First-principles data

DFT (PBEsol) run on La₃Bi₂Se in #164, (10-10) facet, 7.8 Å film finished: E_surf = 1.21 J m-2
DFT (r2SCAN) run on AgGeSiP3 in P1 finished: bulk modulus = 86 GPa
TM run on MnFeCoPt in P4mm finished: electronic DOS in a window of about ±0.4 eV centered on the Fermi energy = 0.962 states/eV per atom, spin polarization P close to the Fermi level = 4.48 %, largest atomic spin magnetic moment = 3.091 μ_B
PBEsol+U run on CuAg₃Al₄O₈ in #166 (remark: doubtful: it includes the strain energy of another functional's geometry) finished: ΔE_mix vs. R-3m CuAlO₂ and R-3m AgAlO₂ = 11.41 meV per atom
rVV10 run on SbS2 in C2/m, Te substituting for Sb (site 2 of 2), 1 in 12 finished: substitution energy E_sub = 1.65 eV
DFT (PBEsol) run on Ni6Cu5Al in Immm finished: lowest ω_opt(Γ) (< 0 if imaginary) = 125.4 cm^-1
r²SCAN+SOC run on Ti3MoRh in Cmcm finished: electronic DOS in a window of about ±0.2 eV centered on the Fermi energy = 0.956 states/eV per atom
rVV10 run on ScInTe₃ in #9, arsenic atom occupying a tellurium lattice site (next to 1 In and 2 Sc), 1 in 18 finished: computed highest occupied to lowest unoccupied eigenvalue gap = 0.000 eV
HISS run on SrMg₄ in #87, (110) facet, 15.2 Å film finished: electronic DOS in a window of about ±0.2 eV centered on the Fermi energy = 0.478 states/eV per atom
DFT (PBEsol) run on Mg₄AlSn in #123 finished: bulk modulus = 42 GPa
DD-r²SCANH run on MgCdSSe in P3m1, neutral H interstitial, 48-atom cell finished: computed widest band gap in the vicinity of the Fermi level = 2.036 eV, computed highest occupied to lowest unoccupied eigenvalue gap = 0.000 eV
hybrid DFT (HSE06) run on Pb₇SnSe₈ in #2, neutral selenium vacancy (site 2 of 4), 32-atom cell, from the pure elements (remark: doubtful: it includes the strain energy of another functional's geometry) finished: formation enthalpy = 2.43 eV
DFT (r2SCAN) run on VMn₅Ga₄ in #123, (110) facet, 8.0 Å film (remark: doubtful) finished: electronic DOS in a window of about ±0.2 eV centered on the Fermi energy = 0.566 states/eV per atom, spin polarization P close to the Fermi level = -23.59 %, largest atomic spin magnetic moment = 3.524 μ_B
hybrid DFT (HSE06) run on HfZrSbAs in P63mc, Ta substituting for Zr, 1 in 8 finished: substitution energy E_sub = 2.08 eV
DFT (r2SCAN) run on Zr₄AuSnC₂ in #187 finished: unit cell dimension a = 3.359 Å, cell length c = 14.37 Å
hybrid DFT (HSE06) run on L12 Pu₃Ga (remark: not the ground state) finished: magnetic moment per atom = 4.36 Bohr magnetons per atom